Crystal & Case & Theory & Remark & ¹¹⁵In quadrupole coupling C_Q (eQV_zz/h) [MHz] & Quadrupolar asymmetry parameter η$_Q$ \\
\hline
amorphous InGaZnO$_4$ cooled from the melt at 3 K/ps & In atom (bonded to 6 O; 3.28 Å from the defect) at an O vacancy (charge 0; the missing O was bonded to 3 In and 1 Zn; nearest metals Zn at 1.7 Å, In at 1.8 Å, In at 2.6 Å, In at 3.1 Å and In at 3.3 Å) & r2SCAN & such values missed their lab check, which had only other elements; a learned potential made the glass & -190 & 0.30 \\